## uncovered Rh(111) surface, etch step HF(g) → F (on 3 Rh) + H (on 3 Rh) (HF breaking its H-F bond), A = 0.99 nm² per surface cell
r²SCAN+rVV10 results
remark: r2SCAN+rVV10's magnetism here may be an artefact
r(F-H) at the TS, bond broken: 1.40 Å
minimum possible magnitude of the TS imaginary frequency: 657 cm^-1

## otherwise H-covered 4H-SiC(0001) with bilayer steps, reaction F* + H* → HF(g) (recombinative desorption) at two neighbouring atoms of a step's edge (C-F and C-H), 2.62 nm² cell
r²SCAN+rVV10 results
remark: other bonds change too; the surface rearranged as it relaxed
TS distance between the F and H atoms that become bonded: 1.23 Å
d(C–H) at the TS (bond cleaved): 1.32 Å
d(C–F) at the TS (bond cleaved): 2.84 Å
lower bound on ν_imag at the transition state: 1421 cm^-1